First-principles data

| formula | symmetry | system | functional | result |
|---|---|---|---|---|
| rhombohedral NiF₃ | R-3, #148 | - | r2SCAN+U | E_form -1.8 eV per atom |
| (H3O)KSO4 | Cc | - | r2SCAN+rVV10 | E_form -1.5 eV per atom |
| cubic Na₂Te | Fm-3m, #225 | - | r2SCAN+rVV10 | calculated bandgap 2.6 eV |
| Y2Mn6O9 | C2/m | - | r2SCAN+U | maximum atomic magnetic moment μ_max 4.18 μ_B; saturation magnetization 0.00 T; FM stabilisation energy against the most favourable competing order -59 meV per magnetic atom |
| β-Li₃PO₄ | Pmn2₁, #31 | - | DFT (r2SCAN) | G 45.8 GPa; Young's modulus 115 GPa |
| cubic CoFe₅O₈ | F-43m, #216 | - | r2SCAN+U | E_form -1.6 eV per atom |
| monoclinic RbFe₂TaS₄ | Cm, #8 | - | r2SCAN+rVV10 | E_form -0.9 eV per atom |
| orthorhombic CsPt₃Pb | Pmmn, #59 | - | DFT (r2SCAN) | E_form -0.2 eV per atom |
| monoclinic RbCr₅Te₈ | C2/m, #12 | - | DFT (r2SCAN) | calculated bandgap 0.0 eV |
| tetragonal CsZn₄As₃ | P4/mmm, #123 | - | hybrid DFT (HSE06) | calculated bandgap 0.6 eV |
| orthorhombic Cs₂CrO₃ | Cmcm, #63 | double counting: following, kelvin: 600 | PBEsol+DMFT at 600 K | relative spectral weight of the magnetic ions at the poorer edge of that gap 67 % |
| NaScP2Se6 | P-31c | gap: G0W0, wavelength: 365, thickness: 500 | G₀W₀@r2SCAN | calculated G0W0 band gap to which the spectrum is shifted 3.59 eV |
| monoclinic CuMnVO₅ | C2/c, #15 | - | r2SCAN+U | ρ 4.37 g/cm3; energy above the convex hull of competing phases 43 meV atom⁻¹ |
| cubic CsRb₂Bi | Fm-3m, #225 | - | hybrid DFT (HSE06) | calculated minimum direct band gap 1.02 eV |
| cubic Gd₂PdZn | Fm-3m, #225 | - | DFT-PBE | magnetic moment per atom 0.0 μB/atom |
| BaSc2OF6 | Amm2 | - | DFT (r2SCAN) | incompressibility 99 GPa |